Simulation summary

Calculations on Sb_Si close to the Si4O5N2–Si(001) interface (1.2 Å into the amorphous Si4O5N2 from interface 2, at a site bonded to 1 N + 3 O) with HISS (remark: one site in one model; not converged with the cell's size; the same calculation in HSE06 missed its lab check) yield a transition level above valence band of Si (+1/0) of 1.12 eV.
With HISS, we obtain for H_i in the interfacial region of HfO2 on Si(001) (0.7 Å into the amorphous HfO2 from interface 1, the upper (001) face of Si against HfO2, bonded to 1 O at charge +1, bonded to 1 Hf + 1 Si at charge -1) (remark: one site in one model; a metastable level in HSE06; its rebonding leaves an atom further out short of a bond; the same calculation in HSE06 missed its lab check) a transition level above valence band of Si (0/-1) of 0.26 eV.